Ba12Zn12PdZrS28(110) surface [I4/m, tetragonal]
functional: r²SCAN
γ_surf: 0.55 J/m²